crystal & symmetry & system & functional & remark & result & measured \\
\hline
Ti4Si2CN & P-3m1 & - & HSE06 hybrid DFT & - & theoretical bandgap 0.0 eV & - \\
PdSnTa₆ & #143 & - & OFR2 & - & theoretical bandgap 0.0 eV & - \\
ordered Ta₀.₅Nb₀.₅Ir₃ & #187 & (0001)-plane biaxial strain: +4.5%, cell clamped out of plane & TM & - & theoretical bandgap 0.0 eV & - \\
K2LiCrH6 & P-3m1 & - & MS2 & - & net magnetization 0.3 μ_B/atom & - \\
GaRuU & #189 & +0.75% uniaxial deformation along [0001] & GGA-PBEsol & - & lattice parameter along the a axis 6.661 Å; lattice parameter c 4.094 Å; volumetric mass density 12.95 g/cc; mean nearest-neighbor separation 2.669 Å; shortest Ga–neighbor distance in the first coordination shell 2.580 Å; d_max from Ga to its first coordination shell 3.196 Å & unstrained GaRuU (Fe2P type, P-62m): a = 7.076 Å \\
Al₃Au₄La & #123 & - & r2SCAN+rVV10 & doubtful: it includes the strain energy of another functional's geometry & E_form -0.6 eV atom⁻¹ & - \\
KRb3Li4Te4 & I4mm & -1.5% biaxial strain in the (001) plane, other dimensions held & HISS & - & theoretical minimum direct band gap 3.558 eV & - \\
ordered ScGa₂Al₀.₅In₀.₅O₆ & #5 & +1% uniaxial deformation along [100] & GGA-PBEsol & - & average volume per atom 11 A^3/atom & - \\
Mg2PN3 & Cmc21 & - & GGA-PBEsol & - & E_form -1.1 eV atom⁻¹ & - \\
AlGaSSeTe & #7 & +2.25% [100]/[010] shear strain & PET-OMat-S+D3(BJ) (machine-learned potential) & - & strain energy per atom 1.031 meV per atom; shear stress τ 0.538 GPa & - \\
ordered Mg₀.₂Hg₀.₈Se₀.₄Te₀.₆ & #160 & - & GGA-PBEsol & - & E_form -0.3 eV atom⁻¹ & - \\
Br₂IOTa & #12 & - & rev-vdW-DF2 & - & E_form -1.6 eV atom⁻¹ & - \\
LaCdIn5 & P4/mmm & - & optB88-vdW & doubtful & DOS within ~0.2 eV of EF 0.390 states/eV per atom; elastic constant C33 64.09 GPa & - \\
C₃H₁₂AlN & #160 & at 3 gigapascals & rVV10 & doubtful & electron effective mass m* 1.86 m0 & - \\
Ag₃Ir₂Sc₃ & #189 & - & DFT-LDA & - & average volume per atom 17 A^3/atom & - \\
AlBiO₃ & #161 & at the lattice parameters of BiFeO₃ & r2SCAN+rVV10 & - & directional harmonic mean hole mass ⟨1/mh*⟩⁻¹ 1.485 m0 & - \\